Calculated properties

Formula, Symmetry, Case, Theory, Substitutional energy [eV]
CaAg2, Imma, "Hf substituting for Ca, 1 in 8", PET-OMAD-S (machine-learned potential), 1.67
Pd₂SnP, #62, "sulfur replacing phosphorus, substitution level 1/8", SevenNet-l3i5 (machine-learned potential), 0.35
NbRhCoGa, #216, "zinc replacing gallium, substitution level 1/8", DFT-r2SCAN, 0.54
Ni₁₀Sn₃, #176, "antimony replacing tin, substitution level 1/6", DFT-HSE06, -0.18